Calculated properties

Al3Mo2 in No. 12
functional: GGA-PBEsol
lowest optical phonon at the zone centre (negative if imaginary): 143.8 cm⁻¹
electron-phonon coupling constant λ: 0.903
electrons' mean free path at 300 K: 2.482 nm

AlLaNi in No. 189
functional: vdW-DF-cx
density of states within about 0.2 eV of the Fermi level: 0.745 states/eV per atom

CdHgS3Te2Zn3 in No. 8
functional: r²SCAN+rVV10
formation energy: -0.64 eV per atom

Al3IrNiPt in No. 99
functional: r²SCAN
volume: 13.2 Å³ per atom

La2CuO2 in I4/mmm
functional: LDA
density of states within about 0.2 eV of the Fermi level: 0.420 states/eV per atom

AgPd2Zn in No. 225, under 4 GPa
functional: HISS
remark: without LO-TO splitting
highest zone-center phonon: 207 cm⁻¹

HfN3Sc2 in No. 139
functional: rVV10
remark: doubtful: it includes the strain energy of another functional's geometry
formation energy: -2.02 eV per atom

AuBr4InRb2 in No. 10
functional: LDA
remark: doubtful: it includes the strain energy of another functional's geometry
formation energy: -1.11 eV per atom

Ag2Ba2S2Se3TeY2 in No. 8
functional: r²SCAN
hole mass (harmonic mean over directions): 0.445 m_e
shear modulus (Hill average): 28.57 GPa
Young's modulus (Hill average): 71.86 GPa
highest zone-centre vibration of the computed cell: 245.8 cm⁻¹
energy of mixing from BaYAgSSe2 and BaYAgSTe2 in the Cmcm structure: 3.210 meV/atom
Poisson's ratio (Hill average): 0.258

CaO6Rh2 in No. 162
functional: GGA-PBEsol
lattice constant a: 5.160 Å
lattice constant c: 4.822 Å
density: 5.106 g/cm³
mean distance to the nearest neighbour: 1.981 Å

Ge3Mg4Sr in No. 123
functional: PET-OMAD-S (machine-learned potential)
remark: without LO-TO splitting
highest zone-center phonon: 281 cm⁻¹

O5Sr2W in No. 15, (001)-plane biaxial strain: -1.2%
functional: GGA-PBEsol
volume: 14.2 Å³ per atom